First-principles data

gaseous Hf(NH2)3, name: triamidohafnium by ωB97M-V without VV10//ωB97X-D3(BJ) (remark: not checked against measurements) → mean static electronic polarizability volume α′ 12.5 Å³